O₈Rh₄Zn (space group No. 44); HSE06; calculated smallest valence-to-conduction band separation at the same k-point 0.92 eV; density 6.58 g/cm^3; energy relative to the most stable decomposition products 97 meV per atom
Al₂As₄Ba₃ (space group No. 62); HSE06; calculated smallest valence-to-conduction band separation at the same k-point 1.75 eV; calculated fundamental gap including spin–orbit effects 1.68 eV
Be₇HgTe₈ (space group No. 5); HSE06; calculated fundamental gap including spin–orbit effects 2.21 eV
Fe₂GaIr₄Li (space group No. 123); r2SCAN; bulk modulus B_0 230 GPa